DFT results

Bi3Sb2 (Cm) by r2SCAN+rVV10 → C46 8.4 GPa
Eu3Ga2P4 (C2/c) by r2SCAN → C46 -1.4 GPa
SrPtSb2 (P21/m) by r2SCAN+rVV10 → density of states at the Fermi level 0.30 per eV per atom
Li4LaCu3F12 (Im-3) by r2SCAN → E_form -2.83 eV atom⁻¹
Rb3U2HfTe6 (C2/m) by r2SCAN+rVV10 → V/N 36.2 Å^3/atom
Cu2Ag5Zn4 (C2/m) by r2SCAN → color coordinate L* 91, a* value -1, b* (CIELAB color) 11, CIELAB chroma 11
Ba5In6 (P-6m2) by r2SCAN → Ba 5p PDOS per atom integrated over occupied states 6.0, DOS-weighted average of E − E_F over occupied Ba 5p states -14.32 eV, In 5s PDOS per atom integrated over occupied states 1.4, DOS-weighted average of E − E_F over occupied In 5s states -5.07 eV, In 5p PDOS per atom integrated over occupied states 2.6, DOS-weighted average of E − E_F over occupied In 5p states -1.79 eV
La3Os2O10 (C2/m) by r2SCAN → hole effective mass at 8 degrees from the crystallographic c direction 4.2 m₀, effective hole mass parallel to b 11 m₀, hole effective mass at 8° from the normal to the bc plane 14 m₀
ordered K0.5Na0.5PbCl3 (R3) by r2SCAN shifted to the HSE06 gap + spin-orbit coupling → real part of the refractive index at 589 nm with the electric field perpendicular to c 1.99, n_c(589 nm) 1.97
CaPd2Si (Pnma) by r2SCAN → E_form -0.85 eV atom⁻¹
Ag(O2)F (P21) by r2SCAN+rVV10 → O–O nearest-neighbor distance 1.25 Å, nearest-neighbour Ag–F distance 2.21 Å
Sc2HfIr3Ge3 (Amm2) by r2SCAN → spectral position of the reflectivity minimum 490 nm, dip reflectance 41 %
MnSbF4 (I41/amd) by r2SCAN+U → magnetization M 0.00 μB per atom
C13H14N2 (P-1) by r2SCAN+rVV10 → conduction-band effective mass at 16° from [10−1] 1.6 m₀, conduction-band effective mass at 24° from [111] 4.6 m₀, conduction-band effective mass at 5° from [1−10] 11 m₀
Y3Cu2Sn4 (C2/m) by r2SCAN → K_0 78 GPa
YSc3O6 (P21/m) by r2SCAN → shear modulus G 91.3 GPa, modulus of elasticity in tension 235 GPa, ν 0.29, volumetric mass density 4.61 g/cm3, bulk modulus (K) 181 GPa, universal anisotropic index 0.46
AcRh2Al5 (Immm) by r2SCAN → optical absorption per unit volume of a small spherical particle in water between 400 and 700 nm 20 μm²/μm³, optical absorption per unit volume of a small spherical particle in water between 700 and 1350 nm 5.5 μm²/μm³
CsK4AuBi2 (P63/mmc) by r2SCAN+rVV10 → magnitude of the Bi quadrupole coupling constant 374 MHz, highest-frequency Bi NQR line 62.3 MHz
Mg3Rh2Ag3 (P-62m) by r2SCAN → ρλ product along the least favorable axis 17.4 ×10⁻¹⁶ Ω m²
ordered Y2Te2.5Se0.5 (C2/m) by r2SCAN+rVV10 → Bader volume averaged over Y sites 16.3 Å^3, Bader volume averaged over Te sites 46.6 Å^3, Bader volume averaged over Se sites 35.1 Å^3
BaCu4Al2 (I4/mcm) by r2SCAN → real part of the dielectric function at 633 nm -3.6, imaginary part of the dielectric function at 633 nm 11
TlPuSn2Br8 (P2/m) by r2SCAN+rVV10 shifted to the HSE06 gap → calculated absorption onset energy minus bandgap 0.80 eV, direct-transition absorption onset at α = 10 × 10⁴ cm⁻¹ 4.44 eV, absorption coefficient at 589 nm from direct transitions 0.00 per μm, ideal solar conversion efficiency of a 0.5 micron thick PV cell without phonon-assisted absorption 2.9 %
CsLaCoCl6 (C2) by r2SCAN+U+rVV10 shifted to the HSE06 gap → direct-transition absorption onset at α = 1 × 10⁴ cm⁻¹ 5.05 eV, calculated absorption onset energy minus bandgap 0.42 eV, direct-transition absorption onset at α = 10 × 10⁴ cm⁻¹ 5.78 eV, absorption coefficient at 589 nm from direct transitions 0.00 per μm, ideal solar conversion efficiency of a 0.5 micron thick PV cell without phonon-assisted absorption 0.0 %
CsMnThS3 (Cmcm) by r2SCAN+rVV10 → V_zz(Cs) 5.66 ×10²¹ V/m², asymmetry parameter η of the Cs EFG tensor 0.46, magnitude of the Cs quadrupole coupling constant 0.469 MHz, highest-frequency Cs NQR line 0.098 MHz, V_zz(Mn) -5.47 ×10²¹ V/m², asymmetry parameter η of the Mn EFG tensor 0.95
BaMgP (P4/nmm) by r2SCAN+rVV10 → E_form -0.92 eV atom⁻¹
CoPdSn4 (P4/mmm) by r2SCAN → plasma frequency 4.69 eV, Fermi velocity v_F (rms) 6.56 ×10⁵ m/s, ρ_0 × λ 16.9 ×10⁻¹⁶ Ω m², ħω_p,min 4.27 eV, ħω_p (max) 4.89 eV, best-axis ρλ 16.2 ×10⁻¹⁶ Ω m²
Fe2RuSi (P4mm) by r2SCAN → E_form -0.26 eV atom⁻¹
AgTa2O6 (P4/mmm) by HSE06 → calculated bandgap E_g for a single spin orientation 3.83 eV
ordered Ba0.5Ca0.5Pd2 (F-43m) by r2SCAN → spectral position of the reflectivity minimum 440 nm, dip reflectance 42 %
MnTaO4 (P-1) by r2SCAN+U → Mn 3d PDOS per atom integrated over occupied states 4.9, barycentre of the filled part of the Mn 3d band referenced to the valence band edge E_v -3.65 eV, Ta 5d PDOS per atom integrated over occupied states 2.3, barycentre of the filled part of the Ta 5d band referenced to the valence band edge E_v -4.50 eV, O 2p PDOS per atom integrated over occupied states 5.0, barycentre of the filled part of the O 2p band referenced to the valence band edge E_v -3.34 eV
Zr2Rh3In (P-3m1) by r2SCAN → Bader volume averaged over Zr sites 13.0 Å^3, Bader volume averaged over Rh sites 20.3 Å^3, Bader volume averaged over In sites 16.8 Å^3
C9H3F5O2 (P-1) by r2SCAN+rVV10 → bandgap pressure coefficient α_P -94.6 meV/GPa, calculated hydrostatic deformation potential of the gap (dE_g/dlnV) 1.23 eV, calculated derivative of the smallest direct gap with respect to ln V 1.11 eV, bulk modulus (K) 13.0 GPa